According to PBEsol on HSE06 geometries, substitutional ruthenium (Ru_Ge) in Ge (at the measured lattice, charge -1, spin 1/2, about C3v symmetry, nucleus: Ru with 4 Ge at 2.34 to 2.37 Å, part of the defect and with the most spin) (remark: not checked against measurements; sensitive to the k-mesh; rough, as it's sensitive to the k-mesh) has a ¹⁰¹Ru nuclear quadrupole coupling constant e²qQ/h of -53.3 MHz.

According to HSE06 on r2SCAN geometries, a Zn atom (bonded to 4 O; 3.25 Å from the defect) at interstitial H (charge +1; as a hydroxyl; nearest metals Zn at 2.6 Å, In at 2.6 Å, In at 2.7 Å, In at 2.7 Å and In at 2.8 Å) in amorphous InGaZnO_x (In/Ga/Zn molar ratio 5/1/3) (remark: such values missed their lab check; a learned potential made the glass) has an electric quadrupole interaction constant C_Q(⁶⁷Zn) of -18.6 MHz.

According to PW6B95-D3(BJ)//ωB97X-D3(BJ), the gas-phase formation of Mo(C₂H₅)₂Cl₂ and Zn(C₂H₅)Cl from Mo(C₂H₅)Cl₃ and Zn(C₂H₅)₂ via ligand exchange (remark: not checked against measurements) has a ΔH of reaction at 298 K of -45.4 kJ/mol.

According to LAK on r2SCAN geometries, an O atom (bonded to 1 Ga and 2 Zn; 3.72 Å from the defect) at an O vacancy (charge +2; the missing O was bonded to 1 Ga and 3 Zn; nearest metals Zn at 2.0 Å, Zn at 2.4 Å, Zn at 2.6 Å, Ga at 2.6 Å and Zn at 3.0 Å) in amorphous Ga-Zn oxide (Ga:Zn = 1:5) (remark: such values missed their lab check; a learned potential made the glass) has a NQCC C_Q for ¹⁷O of 3.28 MHz.

According to RPBE ΔSCF on r2SCAN+rVV10 geometries, a C atom (bonded to 3 H and F) of intact adsorbed CH3F on bare TiN(100) (coverage 0.86 per nm²) (remark: its lab check passed, but had no case like this; the hole is probably overscreened in this small cell) has a C 1s binding energy (referenced to the Fermi level, calibrated to one measured line) of 287.95 eV.

According to rev-vdW-DF2//r2SCAN+rVV10, the reaction NH2N(CH3)2(g) → NH2* + N(CH3)2* (dissociative adsorption) at the two atoms of one dimer (bare As and bare As) on clean GaAs(001) with the c(4×4)β reconstruction (mid-block dimer, 1.28 nm² periodic cell) (remark: not checked against measurements) has an adsorption energy prior to reaction, negative for binding of -0.45 eV.

At the rev-vdW-DF2 on r2SCAN+rVV10 geometries level, the reaction Ga-O + NH3 → Ga-NH2 + H-O of one molecule with one Ga-O bond in amorphous InGaZnO4 (lowest found in a search over such bonds) (remark: the same calculation in r2SCAN+rVV10 missed its lab check on reaction energies; a learned potential made the glass; the search is unsure in glasses with a metal; the attacked bond doesn't fully break; includes a lasting rearrangement of the glass) shows a reaction energy relative to the gas-phase molecule and the pristine glass (negative = exothermic) of 0.18 eV.

According to RPBE, Si diffusion along the coincidence interface of Mo(110) with Ti-terminated TiN(111) (14:13 supercell match, relative rotation 0.8°, with the strain (0.2% and -2.7%) applied to TiN) (remark: the same calculation in r2SCAN missed its lab check; an idealized interface) has an activation energy Q for diffusion parallel to [1̄11], incl. any defect formation of 3.58 eV and an activation energy Q for diffusion parallel to [11̄2], incl. any defect formation of 3.58 eV.

According to G0W0@ωB97X-D3(BJ)//ωB97X-D3(BJ), gaseous SiI(NMe2) (name: (dimethylamido)iodosilicon) has a binding energy of occupied level 7, counted from the highest, with levels of like energy grouped of 14.5 eV, a binding energy of occupied level 8, counted from the highest, with levels of like energy grouped of 14.5 eV, a binding energy of occupied level 9, counted from the highest, with levels of like energy grouped of 15.9 eV, a binding energy of occupied level 10, counted from the highest, with levels of like energy grouped of 16.2 eV and a binding energy of occupied level 11, counted from the highest, with levels of like energy grouped of 17.3 eV.

According to harmonic transition-state theory on r2SCAN+rVV10//rev-vdW-DF2, the reaction Ir(MeCp)(cod)* → Ir(cyclo[C(CH2)CHCHCHCH])(cod)* + H* on Ir(211) precovered with 7.7 O per nm² (1.82 nm² cell, cod: 1,5-cyclooctadiene) (remark: the same calculation in rev-vdW-DF2 missed its lab check on clean surfaces' barriers; may be too fast, as any rise to the separated fragments isn't counted) has a decadic logarithm of the reactive sticking coefficient at 300 °C in the absence of blocking by the layer of 0.0.

At the DD-RSH-CAM level, a silicon dopant on a selenium site (Si_Se) in antimonselite (Sb₂Se₃) (Wyckoff 4c, CN = 3 (Sb), d_avg = 2.87 Å) shows a (4+/2+) transition level above the valence band of 0.55 eV, a (4+/2+) transition level below the conduction band of 0.82 eV, a (2+/0) transition level above the valence band of 0.71 eV, a (2+/0) transition level below the conduction band of 0.66 eV, a (0/2-) transition level above the valence band of 1.00 eV and a (0/2-) transition level below the conduction band of 0.37 eV.

At the ωB97M-V/C-PCM//B3LYP-D4 level, H₃PO₄-induced splitting of SiF₃-OSiH₃ (SiO₂ model cluster) at its Si–O bond under aqueous conditions (6 additional explicit water molecules, 1 M etchant, associative mechanism) (remark: this method missed its lab check) shows a ΔG(separated reactants → reactant complex) at 25 °C of 52.5 kJ/mol, a ΔG_TS1 relative to the sum of the isolated reactants (Si–O bond making, T = 25 °C) of 58.5 kJ/mol, a Gibbs energy change from the separated reactants to the first intermediate (adduct) at 25 °C of 27.7 kJ/mol, a G(TS2) − ΣG(isolated reactants) for the Si–O bond-forming step at 25 °C of 37.7 kJ/mol, a G(INT2, adduct) − G(separated reactants) at 25 °C of 11.7 kJ/mol and a Gibbs free energy of TS3 (3 H transfers) relative to the separated reactants at 25 °C of 36.0 kJ/mol.

According to HSE06-D3(BJ) on r2SCAN+rVV10 geometries, one C atom on free-standing graphene with a divacancy rebuilt as three pentagons and three heptagons (at the transition state for passing through) (remark: bonds of the sheet break open; changing places with one of the sheet's atoms may be far easier) has a M_tot (spin) of 1 Bohr magnetons.

According to RPBE on rescaled r2SCAN geometries, a freestanding 1.12-nm-thick (101)-oriented thin film of CuAl₂ (space group I4/mcm, no. 140) (conduction along [010] at 300 K, slab of 18 atomic layers cleaved to leave Al 0.34 Å above the underlying Cu plane on each face, ordered array of 4.3 Cl adatoms per nm² on the upper face) (remark: not checked against measurements) has a width-normalised Sharvin conductance G_Sh/W of 7.09 G₀/nm, a ballistic conductance normalised to cross-sectional area of 0.479 ×10¹⁵ S/m², a ballistic conductance per unit area relative to bulk of 0.508 and a bulk-normalized conductivity (CRTA, same τ as bulk) of 0.291.

At the r²SCAN level, AlP (space group F-43m) doped with 3.8×10²⁰ cm⁻³ Be occupying 1.56% of the Al sublattice (periodically repeated neutral dopants, lattice constants fixed at the undoped r2SCAN values, no SOC) (remark: not checked against measurements) shows a number of valence-band holes per acceptor of 1.

At the r2SCAN+rVV10 level, adsorbed Nb cluster of size n = 5 on an isolated MoS₂ monolayer with a 1/16 fraction of S vacancies in its top S plane (lowest in energy among the flat-lying isomers) (remark: the flat form isn't level) shows a minimum intra-cluster Nb-Nb bond length of 2.46 Å, a shortest bond length to surface S of 2.29 Å, a net atomic charge summed over the cluster, Bader method of 3.05 e, a net Hirshfeld spin moment of the cluster of 2.1 Bohr magnetons and a metal–support adhesion energy of the whole cluster, with the free cluster held in its adsorbed shape (positive if bound) of 10.80 eV.

According to r2SCAN on HSE06 geometries, the fluorine–fluorine complex (F_O–F_O) in α-quartz GeO₂ (charge +1, spin 1/2, about C1 symmetry, nucleus: O with 2 Ge at 1.74 to 1.76 Å, 3.07 Å from the atom with the most spin) (remark: this charge is never the stable one; in a test radical the isotropic part was over 25% off the all-electron value) has an isotropic ¹⁷O hyperfine constant A_iso of -18.5 MHz and an axial component of the ¹⁷O hyperfine tensor, (A∥ − A_iso)/2 of -3.31 MHz.

According to RPBE on r2SCAN geometries, a struck Ga lattice atom in GaP (space group F4̄3m, no. 216) (E_recoil = 13.1 eV, single run, T = 0 K, N = 144 atoms, CN = 4 (P), PKA direction [0.27 -0.77 1], 48° off the PKA→P bond vector, impact parameter b = 0.9 Å to Ga 3.8 Å ahead) (remark: not checked against measurements) has an E_stored (relaxed defect configuration) of 5.65 eV.

At the RPBE on rescaled r2SCAN geometries level, the B-N interstitial pair in Mo (space group Im3̄m, no. 229) (108-atom host supercell) (remark: not checked against measurements; the interaction reaches far, so further shells and periodic images may matter; only an order of magnitude, with no vibrational entropy) shows a log₁₀ K_pair at 100 °C (dilute-limit equilibrium ratio of pair concentration to the product of isolated-solute concentrations, all per host atom) of 5.8 and a log₁₀ K_pair at 400 °C (dilute-limit equilibrium ratio of pair concentration to the product of isolated-solute concentrations, all per host atom) of 3.5.

According to r²SCAN, a free-standing 1.32 nm thick (100) film of TaN (space group Fm-3m) (6 atomic layers, 300 K, current along [011], by projection on atomic spheres) has a ballistic conductance projected onto layer 1 from the top (Ta + N), normalized to the total of 17.8 %, a ballistic conductance projected onto layer 2 from the top (Ta + N), normalized to the total of 18.2 %, a ballistic conductance projected onto layer 3 from the top (Ta + N), normalized to the total of 14.1 %, a ballistic conductance projected onto layer 4 from the top (Ta + N), normalized to the total of 14.1 %, a ballistic conductance projected onto layer 5 from the top (Ta + N), normalized to the total of 18.1 % and a ballistic conductance projected onto layer 6 from the top (Ta + N), normalized to the total of 17.7 %.

According to ωB97X-D3(BJ), the transition state of the gas-phase ligand exchange Ti(N(CH3)2)3Cp + Zn(C2H5)2 → Ti(N(CH3)2)2(C2H5)Cp + Zn(N(CH3)2)(C2H5) (singlet-state reaction) has a length of the breaking Ti–N bond of 3.29 Å, a MBO(Ti–N) for the breaking bond of 0.08, a length of the breaking Zn–C bond of 2.63 Å, a MBO(Zn–C) for the breaking bond of 0.10, a distance between the Ti and C atoms of the bond being made of 2.22 Å and a Mayer bond index for the forming Ti-C bond of 0.91.

At the rev-vdW-DF2 level, a bilayer of GaSe-type GaInS2 (S-Ga-In-S from the bottom) on GaSe in AbbA BccB stacking (anion positions in capital letters, lowest plane first, strained to remove the lattice mismatch) (remark: not checked against measurements) shows an electrostatic potential of the top vacuum region relative to the bottom one of -364.2 mV, an interlayer shear mode (SM) frequency for rigid layers of 14.7 cm⁻¹ and an interlayer breathing mode frequency in the rigid-layer approximation of 26.2 cm⁻¹.

At the r²SCAN level, Ru-site Ta in amorphous Ru₈₀P₂₀ (site-averaged) (remark: not checked against measurements; a learned potential made the glass; sites were chosen for an easy hop of the host's atom) shows an attractive interaction energy with a neighbouring Ru vacancy (negative if repulsive) of 0.18 eV and an E_m into a neighbouring V_Ru of 0.60 eV.

According to ωB97M-V/SMD//B3LYP-D4, TS-1 of Si-Si bond breaking by the HF₂⁻ anion in the silicon model cluster Si(SiH₃)(OH)₂-SiH₃ in aqueous solution (no further explicit waters, etchant at 1 mol/L, associative path; at this point: Si-F forms) has a Wiberg bond order between the central Si and the leaving Si of 0.89, an intrinsic atomic orbital (IAO) charge on the Si center of 1.18 e, an IAO charge q(Si) of the leaving atom of 0.29 e and a Wiberg bond index (WBI) for the incipient Si–F bond of 0.25.